First-principles data

| formula | symmetry | case | method | result |
|---|---|---|---|---|
| BaMnO3 (barium manganite) | R3m | +4.5% (0001) biaxial strain | PET-OMat-S (machine-learned potential) | energy relative to the unstrained structure 35.65 meV per atom; average in-plane stress (tensile positive) 8.462 GPa |
| AlGaInP3 | Cm | uniaxial strain ε = -1.5% along [010] | GFN1-xTB (tight binding) | energy relative to the unstrained structure 1.539 meV per atom; uniaxial stress (+ tensile, − compressive) -1.416 GPa |
| La2O7TiZr | Cmc21 | uniaxial strain ε = -2% along [100] | DFT (PBEsol) | energy relative to the unstrained structure 2.500 meV per atom; uniaxial stress (+ tensile, − compressive) -2.272 GPa |
| ScTaO4 (scandium tantalate) | Cmmm | -3.6% (001) biaxial strain | DFT (PBE) | energy relative to the unstrained structure 35.62 meV per atom; average in-plane stress (tensile positive) -13.19 GPa |